Computed values

At the PBEsol level, hexagonal HfTiPd4Al2 [P-6m2] shows a lowest optical phonon at the zone centre (negative if imaginary) of 75.19 cm⁻¹, a resistivity from phonons at 300 K (in the basal plane) of 24.48 μΩ cm, a resistivity from phonons at 300 K (along c) of 42.64 μΩ cm, an electron-phonon coupling constant λ of 0.447 and an electrons' mean free path at 300 K of 4.673 nm.